Computed values

Formula, Case, Functional, one third of the trace of the static dielectric tensor at fixed strain, Minimum principal value of the static relative permittivity tensor at fixed strain, Second-largest principal static permittivity at constant strain, "ε_max^S (static, largest principal value)"
"cation-anion co-doped m-Hf0.5Zr0.5O2 (P21/c), La on 6.25% of cation sites, H on 3.12% of anion sites", "stress-free, Hf15Zr15La2O62H2 SQS supercell, one configuration", r2SCAN, 19.6, 16.3, 20.6, 21.9
monoclinic (P21/c) Hf0.5Zr0.5O2 with Se on 6.25% of the anion sites, "stress-free, Hf16Zr16O60Se4 SQS supercell, one configuration", r2SCAN+rVV10, 21.8, 17.8, 23.3, 24.1